crystal, functional, equivalent oxide thickness [nm]
three-coordinate F in the HfO2 layer of a HfO2 (2 nm)/SiO2 (1 nm) gate stack with an interface dipole of +0.4 V, DFT-PBEsol, 1.45